Computed values

Co1 Re1 Tb1 (space group Cmcm, No. 63) by r²SCAN → shear modulus G 55 GPa, elastic modulus 146 GPa
B1 C1 P1 Si1 (space group R3m, No. 160) by r²SCAN → shear modulus G 175 GPa, elastic modulus 401 GPa